Q: What does GGA-PBEsol give for Ga₃Al₂N₄P (Cm) (-1% biaxial strain parallel to (010))?
A: The strain energy per atom is 2.708 meV atom⁻¹ and the mean in-plane stress σ∥ (positive = tensile) is -3.535 GPa.